Calculated properties

Compound, Space group, System, Theory, Magnitude of the slip vector [Å]
BAs, #216, "shear displacement of 1/2[1-10] across the (111) slip plane, shuffle-set slip, in-plane biaxial strain of −2% (negative = compressive)", DFT-r2SCAN, 3.316
Cu3Pt, #221, "shear displacement of 1/2[1-10] across the (111) slip plane, glide plane in the 2.13 Å interlayer gap", DFT-r2SCAN, 2.605
GaP, F-43m, "slip by 1/6[11-2] on (111), in the glide set, under 3% compressive strain along the plane's normal, counting the work against that constant stress", DFT-r2SCAN, 2.226
SiC, #216, "shear displacement of 1/6[11-2] across the (111) slip plane, glide set", DFT-r2SCAN, 1.778